DFT results

* GaAlN2 [Pmc21]: DD-RSH-CAM computed smallest valence-to-conduction band gap at the same k-point 4.977 eV